DFT results

At the PBEsol level, alpha-MgO$_4$S (under an applied pressure of 2.5 GPa) shows a calculated band gap E$_g$ of 5.78 eV. At the LDA level, tetragonal B$_2$GaN$_2$P (space group I$\bar{4}$m2, No. 119) (under an applied pressure of 3 GPa) shows a calculated band gap E$_g$ of 0.90 eV. According to MN12-SX, TaVSi2P2 (space group P4mm) (on the lattice of TaVSi2As2) has a calculated band gap E$_g$ of 0.00 eV. At the HSE06 level, monoclinic In$_2$N$_5$Sc$_2$Y (space group Cm, No. 8) shows a calculated band gap E$_g$ of 2.31 eV.